Within WC, Ca3Ag3SbPAs (space group P-6) is found to have a mixing energy relative to Ca₃Ag₃P₂As and Ca₃Ag₃Sb₂As in the P31m structure of 11.34 meV atom⁻¹.